Simulation summary

r²SCAN run on Mn substituting for Al at the coincidence interface of IrAl(110) with Ta-terminated WC-type TaN(0001), solute at its lowest-energy site, one per 1.14 nm², with TaN strained -0.4% and -4.2% to fit a 9:16 surface-cell match at 5.9° rotation (remark: an idealized interface, with no sites tried inside the TaN) finished: nearest Ir neighbor distance of the Mn solute = 2.57 Å, nearest Ta neighbor distance of the Mn solute = 2.68 Å, nearest Al neighbor distance of the Mn solute = 2.93 Å, Bader charge of solute Mn = 0.74 e, magnetic moment of the Mn solute (Hirshfeld) = 3.62 μB, V_Voronoi of the Mn solute = 14.7 Å^3